Calculated properties

| Crystal | Symmetry | Functional | Remark | Excess enthalpy over a mechanical mixture of Amm2 Ti$_{3}$MoCo$_{2}$Si$_{3}$ and Amm2 Ti$_{3}$MoCo$_{2}$Ge$_{3}$ [meV/atom] |
|---|---|---|---|---|
| Co$_{2}$GeMoSi$_{2}$Ti$_{3}$ | Pm, No. 6 | PBEsol | doubtful: the cell and its end members may not have kept one structure | -17.52 |
| Co$_{2}$Ge$_{2}$MoSiTi$_{3}$ | Pm, No. 6 | PBEsol | doubtful: the cell and its end members may not have kept one structure | 12.72 |